crystal & case & method & remark & electrostatic potential difference (top vacuum minus bottom vacuum) [V] \\
\hline
heterobilayer with PtSe2 on top of polar CuBiP2Se6 & polar layer strained into a √3×√3 on 1×1 coincidence cell at 30° rotation, its side without copper facing PtSe2 and its dipole pointing the opposite way & rev-vdW-DF2 & not checked against measurements & -0.422 \\
single SnS2 sheet on a polar monolayer Ga2Se3 substrate of the α-In2Se3 structure type & 1x1 on 1x1, misfit strain in the polar layer, its P away from SnS2, 6-coordinate side at the interface & rev-vdW-DF2 & not checked against measurements & -1.266 \\
heterobilayer with PtS2 on top of polar CuGaP2Se6 & (√3×√3)R30° on (1×1), polar layer strained to fit, with PtS2 on its Cu-bearing face and its dipole pointing toward that face & optB86b-vdW & not checked against measurements; the polarity is only the starting one, as the polar layer doesn't keep both & -0.464 \\
single ZrSe2 sheet on a polar monolayer Al2Se3 substrate of the α-In2Se3 structure type & 1x1 on 1x1, misfit strain in the polar layer, its P away from ZrSe2, 6-coordinate side at the interface & optB86b-vdW & not checked against measurements & -1.815 \\
monolayer HfSe2 on a polar monolayer of α-In2Se3-type In2S3 & 1×1 on 1×1 cells, the polar layer strained to fit, the polar layer's dipole towards HfSe2, which lies on its fourfold side & HSE06-D3(BJ) on r2SCAN+rVV10 geometries & not checked against measurements & 1.746 \\